Simulation summary

[hybrid DFT (HSE06)] alpha-quartz silica in P3₂21, Be dopant on a Si site (BeSi), charge -1, spin 1/2, about C1 symmetry, nucleus: O with 2 Si at 1.61 to 1.63 Å, 4.8 Å from the atom with the most spin: principal component of A(¹⁷O) with the smallest absolute value = -4.00 MHz, oxygen-17 hyperfine interaction tensor eigenvalue with the middle absolute value = -4.09 MHz, ¹⁷O HFC principal value Aii (greatest in magnitude) = -15.8 MHz, core correction A1c to the ¹⁷O Fermi-contact hyperfine coupling = 2.98 MHz
[hybrid DFT (HSE06)] monoclinic HfO2 in P21/c, Cr on Hf's site, charge +2, spin 1, about C1 symmetry, nucleus: O with 3 Hf at 2.05 to 2.14 Å, 5.23 Å from the atom with the most spin (remark: a lower, rearranged state exists): principal component of A(¹⁷O) with the smallest absolute value = 0.56 MHz, oxygen-17 hyperfine interaction tensor eigenvalue with the middle absolute value = 0.76 MHz, ¹⁷O HFC principal value Aii (greatest in magnitude) = -22.4 MHz, core correction A1c to the ¹⁷O Fermi-contact hyperfine coupling = 6.43 MHz
[hybrid DFT (HSE06)] α-alumina in R-3c, H at an interstitial site next to a C dopant on an Al site (Hᵢ–C(Al)), charge +1, spin 1/2, about C1 symmetry, nucleus: O with 1 C at 1.40 Å and 1 Al at 1.99 Å, 1.4 Å from the atom with the most spin (remark: this charge is never the stable one): principal component of A(¹⁷O) with the smallest absolute value = -3.96 MHz, oxygen-17 hyperfine interaction tensor eigenvalue with the middle absolute value = -6.47 MHz, ¹⁷O HFC principal value Aii (greatest in magnitude) = -43.5 MHz, core correction A1c to the ¹⁷O Fermi-contact hyperfine coupling = 7.57 MHz